DFT results

Ga<sub>3</sub>AlP<sub>4</sub> [P-43m, cubic], zirconium-for-aluminum substitution, an ordered alloy
functional: hybrid DFT (HSE06)
distance from the Zr atom to its nearest neighbour, P (charge 0): 2.51 Å
displacement of the Zr atom from the lattice site (charge 0): 0.02 Å
distance from the Zr atom to its nearest neighbour, P (charge -1): 2.51 Å
displacement of the Zr atom from the lattice site (charge -1): 0.02 Å